HSE06 on r2SCAN+rVV10 geometries run on a free-standing (110) film of 7 cation layers cut from polar orthorhombic (Pca21) HfO2, polar axis c, bare (remark: not checked against measurements) finished: surface energy γ (mean of both faces) = 1.75 J/m^2, relative energy with the bulk monoclinic (P21/c) phase set to zero = 640.7 meV per cation, bulk energy difference ΔE, parent phase minus monoclinic (P21/c) phase = 72.4 meV per cation, abs(E_vac(top face) − E_vac(bottom face)) = 0.13 eV
r2SCAN on r2SCAN+rVV10 geometries run on free-standing (101) slab of tetragonal (P42/nmc) ZrO2 with 5 cation layers, indexed in a 3.6 × 3.6 × 5.2 Å basis, double-sided HF adsorption, 1 per side per 45 Å² cell (remark: not checked against measurements) finished: surface energy γ (mean of both faces, relative to the crystal and free HF at 0 K) = 0.44 J/m^2, excess energy over the bulk monoclinic (P21/c) polymorph and free HF molecules at 0 K = 204.5 meV per cation, bulk energy difference ΔE, parent phase minus monoclinic (P21/c) phase = 79.8 meV per cation, energy of adsorption on the initially bare film, per HF (negative when energetically favoured) = -2.268 eV